Calculations on tetragonal Ti$_{3}$Ni$_{4}$ (I4/mmm, #139) with DFT-PBEsol yield an electronic density of states near the Fermi level (within about 0.2 eV) of 1.067 states/eV per atom.
Calculations on monoclinic FeMnS$_{3}$ (P2$_{1}$/m, #11) with DFT-PBEsol yield a lattice parameter a of 5.704 Å, a unit-cell parameter b of 3.241 Å, a unit-cell parameter c of 7.885 Å, a density ρ of 4.814 g/cc, an average nearest-neighbor distance of 2.238 Å and a conventional unit-cell parameter β of 101.6 deg.
With CHGNet 0.3.0 (machine-learned potential), we obtain for spinel CdAl2O4 (Fd-3m) (at 4 GPa) a G$_{Hill}$ of 47.09 GPa, an E$_{Hill}$ of 131.0 GPa, a C11 of 228.8 GPa, a C12 of 185.5 GPa, a C44 of 78.69 GPa and a Poisson's ratio (Hill) of 0.391.
Calculations on Ta3NbN4 (Imm2) with PET-OMat-S (machine-learned potential) yield a volume per atom of 11.0 A^3/atom.
With DFT-HSE06, we obtain for tetragonal InScSe$_{2}$ (P4/mmm, #123) a computed band-gap energy of 0.00 eV.
Calculations on orthorhombic WCuAl (Imma, #74) with DFT (LDA) (remark: doubtful: it includes the strain energy of another functional's geometry) yield a formation energy from the elements of -0.10 eV atom⁻¹.
Calculations on monoclinic PbHgSe$_{2}$ (C2/m, #12) with DFT-HSE06 (remark: doubtful: it includes the strain energy of another functional's geometry) yield a formation energy from the elements of -0.34 eV atom⁻¹.
Calculations on monoclinic TaZrCoSi$_{2}$ (C2/m, #12) with LAK yield an electronic density of states near the Fermi level (within about 0.2 eV) of 0.409 states/eV per atom.